DFT results

## rock-salt NaF (Fm-3m), -0.5% biaxial strain in the (001) plane
DFT-PBEsol results
elastic strain energy: 0.264 meV atom⁻¹
average of the two in-plane principal stresses (tension taken as positive): -0.600 GPa

## Zn2STe (P3m1, trigonal), (0001) in-plane biaxial strain of -3%
DFT-PBE results
elastic strain energy: 17.19 meV atom⁻¹
average of the two in-plane principal stresses (tension taken as positive): -3.656 GPa

## β-Sn (I41/amd), -1.6% biaxial strain in the (001) plane
GFN1-xTB (tight binding) results
elastic strain energy: 9.569 meV atom⁻¹
average of the two in-plane principal stresses (tension taken as positive): -4.571 GPa

## half-Heusler ScNiSb, (111) in-plane biaxial strain of +1%
DFT-PBEsol results
elastic strain energy: 2.477 meV atom⁻¹
average of the two in-plane principal stresses (tension taken as positive): 2.233 GPa

## rocksalt LaS (Fm-3m, cubic), (001) in-plane biaxial strain of +3%, no out-of-plane cell relaxation
PET-MAD-S 1.6 (machine-learned potential) results
elastic strain energy: 29.16 meV atom⁻¹
average of the two in-plane principal stresses (tension taken as positive): 5.495 GPa

## ZrPtGe (F-43m), -1% biaxial strain in the (111) plane
DFT-PBE results
elastic strain energy: 3.519 meV atom⁻¹
average of the two in-plane principal stresses (tension taken as positive): -2.708 GPa

## zinc-blende ZnSe (F-43m), +2% biaxial strain in the (111) plane
LAK results
elastic strain energy: 9.123 meV atom⁻¹
average of the two in-plane principal stresses (tension taken as positive): 2.637 GPa

## fcc Cu, (001) in-plane biaxial strain of +1.6%
EAM (force field) results
elastic strain energy: 1.798 meV atom⁻¹
average of the two in-plane principal stresses (tension taken as positive): 1.510 GPa

## hexagonal diamond Si, uniaxial [11-20] strain of +2.4%, laterally clamped
rSCAN results
elastic strain energy: 6.913 meV atom⁻¹
uniaxial tensile stress (negative in compression): 4.517 GPa

## CaGaSiH (P3m1, trigonal), (0001) in-plane biaxial strain of -3%
DFT (r2SCAN) results
elastic strain energy: 20.16 meV atom⁻¹
average of the two in-plane principal stresses (tension taken as positive): -6.677 GPa

## ScAlN2 (R3m, rhombohedral), -0.5% [1-100] uniaxial strain
SevenNet-0+D3(BJ) (machine-learned potential) results
elastic strain energy: 0.191 meV atom⁻¹
uniaxial tensile stress (negative in compression): -0.999 GPa

## zincblende CdTe (F-43m, cubic), (001) in-plane biaxial strain of +0.5%
Stillinger-Weber (force field) results
elastic strain energy: 0.330 meV atom⁻¹
average of the two in-plane principal stresses (tension taken as positive): 0.310 GPa

## hcp Ag (P63/mmc, hexagonal), +1% [1-100] uniaxial strain
DFT-PBEsol results
remark: doubtful
elastic strain energy: 0.478 meV atom⁻¹

## Nb (Im-3m), -3% uniaxial strain along [110], other dimensions held
EAM (force field) results
elastic strain energy: 11.97 meV atom⁻¹
uniaxial tensile stress (negative in compression): -7.496 GPa

## NaCl-type BaTe, (110) in-plane biaxial strain of +2%
PET-OMat-S+D3(BJ) (machine-learned potential) results
elastic strain energy: 5.804 meV atom⁻¹
average of the two in-plane principal stresses (tension taken as positive): 1.063 GPa

## GaAl2N3 (I4/mmm, tetragonal), (100) in-plane biaxial strain of -2.25%, no out-of-plane cell relaxation
DFT-PBEsol results
elastic strain energy: 19.93 meV atom⁻¹
average of the two in-plane principal stresses (tension taken as positive): -16.55 GPa

## KTaO3 (Pm-3m, cubic), (001) in-plane biaxial strain of +1.2%
DFT-PBE results
elastic strain energy: 4.893 meV atom⁻¹
average of the two in-plane principal stresses (tension taken as positive): 5.191 GPa

## zinc-blende GaAs (F-43m), -1% uniaxial strain along [110]
WC results
elastic strain energy: 0.793 meV atom⁻¹
uniaxial tensile stress (negative in compression): -1.112 GPa

## B4 ZnO, +2% [0001] uniaxial strain
DFT-PBEsol results
elastic strain energy: 2.041 meV atom⁻¹
uniaxial tensile stress (negative in compression): 2.987 GPa

## wurtzite ZnS, (0001) in-plane biaxial strain of +3%, no out-of-plane cell relaxation
PET-OMat-S+D3(BJ) (machine-learned potential) results
elastic strain energy: 18.20 meV atom⁻¹
average of the two in-plane principal stresses (tension taken as positive): 4.753 GPa

## D022 TiAl3 (I4/mmm, tetragonal), +1.6% [001] uniaxial strain
PET-MAD-S 1.6 (machine-learned potential) results
elastic strain energy: 2.308 meV atom⁻¹
uniaxial tensile stress (negative in compression): 2.987 GPa

## half-Heusler LiZnAs, (001) in-plane biaxial strain of -3%, no out-of-plane cell relaxation
DFT (LDA) results
elastic strain energy: 16.01 meV atom⁻¹
average of the two in-plane principal stresses (tension taken as positive): -5.521 GPa

## zinc-blende GaSb (F-43m), +0.75% uniaxial strain along [111]
PET-MAD-S 1.6 (machine-learned potential) results
elastic strain energy: 0.440 meV atom⁻¹
uniaxial tensile stress (negative in compression): 0.656 GPa

## B2NAs (P-4m2, tetragonal), +1.5% [110] uniaxial strain
DFT (r2SCAN) results
elastic strain energy: 2.349 meV atom⁻¹
uniaxial tensile stress (negative in compression): 5.452 GPa

## cubic BAs (F-43m), +2.4% uniaxial strain along [111]
DFT-PBEsol results
elastic strain energy: 7.727 meV atom⁻¹
uniaxial tensile stress (negative in compression): 7.508 GPa

## zincblende BP, -2% [111] uniaxial strain
revPBE results
elastic strain energy: 6.072 meV atom⁻¹
uniaxial tensile stress (negative in compression): -8.351 GPa

## tetragonal perovskite PbTiO3, (001) in-plane biaxial strain of -1.6%
PBE+U results
elastic strain energy: 3.648 meV atom⁻¹
average of the two in-plane principal stresses (tension taken as positive): -1.671 GPa

## graphite (C) (P63/mmc), +4.5% shear strain between [1-100] and [11-20]
rev-vdW-DF2 results
elastic strain energy: 22.84 meV atom⁻¹
σ_shear: 19.29 GPa

## B1 LiCl, (110) in-plane biaxial strain of +3%, no out-of-plane cell relaxation
DFT-PBEsol results
elastic strain energy: 6.657 meV atom⁻¹
average of the two in-plane principal stresses (tension taken as positive): 2.251 GPa

## magnesite (MgCO3), (10-10) in-plane biaxial strain of +1.6%, no out-of-plane cell relaxation
PET-MAD-S 1.6 (machine-learned potential) results
elastic strain energy: 3.759 meV atom⁻¹
average of the two in-plane principal stresses (tension taken as positive): 3.875 GPa

## AlB2-type VB2 (P6/mmm, hexagonal), uniaxial [11-20] strain of +1.5%, laterally clamped
PET-OMAD-S (machine-learned potential) results
elastic strain energy: 3.559 meV atom⁻¹
uniaxial tensile stress (negative in compression): 9.605 GPa

## SrGaSnH (P3m1, trigonal), (0001) in-plane biaxial strain of +1.6%
MACE-MPA-0 (machine-learned potential) results
elastic strain energy: 3.368 meV atom⁻¹
average of the two in-plane principal stresses (tension taken as positive): 1.499 GPa